Simulation summary

According to DFT-r2SCAN, Pb$_2$MgSSe$_2$ (Imm2) has a hole mass (harmonic mean over directions) of 0.238 m_e.

According to DFT-PBEsol, Cd$_2$Zn$_2$S$_3$Se (R3m) has a hole mass (harmonic mean over directions) of 0.290 m_e, a shear modulus (Hill average) of 22.69 GPa, a Young's modulus (Hill average) of 61.00 GPa, an elastic constant C11 of 99.32 GPa and an elastic constant C12 of 47.62 GPa.

At the DFT-r2SCAN level, Cd$_4$MgS$_4$Se (R3m) shows a hole mass (harmonic mean over directions) of 0.442 m_e.

According to TM, Ac$_4$AsPH$_4$Br$_2$ (C2/m) (remark: doubtful) has a hole mass (harmonic mean over directions) of 0.441 m_e.